AsClO in P4/nmm
functional: G0W0@r2SCAN
calculated E_g^QP (G₀W₀): 2.85 eV

olivine GeInLiO4
functional: G0W0@r2SCAN
calculated E_g^QP (G₀W₀): 5.12 eV

Cl2PtS6 in P21/c
functional: G0W0@r2SCAN
calculated E_g^QP (G₀W₀): 3.20 eV

GeInNaO4 in Pnma
functional: G0W0@r2SCAN
calculated E_g^QP (G₀W₀): 4.94 eV

Br2O2TlY in P21/m
functional: G0W0@r2SCAN
calculated E_g^QP (G₀W₀): 3.18 eV

Bi2O8ReTl in C2/m
functional: G0W0@r2SCAN
calculated E_g^QP (G₀W₀): 3.51 eV

F3InSn in P-3, against: Si
functional: G0W0@r2SCAN
calculated E_g^QP (G₀W₀): 4.30 eV

Bi5O16P2Sb in P2
functional: G0W0@r2SCAN
calculated E_g^QP (G₀W₀): 2.66 eV

Pb(AsF6)F3 in C2/c
functional: G0W0@r2SCAN
calculated E_g^QP (G₀W₀): 4.68 eV

MgO3Se in R-3
functional: G0W0@r2SCAN
calculated E_g^QP (G₀W₀): 7.04 eV

Cl2FNbO in Cmcm
functional: G0W0@r2SCAN
calculated E_g^QP (G₀W₀): 3.62 eV

O7Sn2Te in C2221
functional: G0W0@r2SCAN
calculated E_g^QP (G₀W₀): 2.77 eV

Li2O4PbZn in P2/m
functional: G0W0@r2SCAN
calculated E_g^QP (G₀W₀): 3.06 eV

GaITe in Pnnm
functional: G0W0@r2SCAN
calculated E_g^QP (G₀W₀): 2.82 eV

Ga2HgS3Se in P2
functional: G0W0@r2SCAN
calculated E_g^QP (G₀W₀): 2.58 eV

As4IO6Rb in P6/mmm
functional: G0W0@r2SCAN
calculated E_g^QP (G₀W₀): 4.57 eV